Computed values

r2SCAN gives B on P's site in zinc-blende AlP (space group F-43m) (remark: this charge state isn't settled) a nearest-neighbor B-Al distance (charge state 0) of 2.15 Å and a magnitude of the B displacement from its lattice site for defect charge 0 of 0.07 Å.
r2SCAN gives a B dopant on an As site in CuAu-I Ga<sub>0.5</sub>Al<sub>0.5</sub>As (ordered phase of the alloy) a nearest-neighbor B-Al distance (charge state -1) of 2.10 Å, a magnitude of the B displacement from its lattice site for defect charge -1 of 0.04 Å, a nearest-neighbor B-Ga distance (charge state -2) of 2.08 Å and a magnitude of the B displacement from its lattice site for defect charge -2 of 0.01 Å.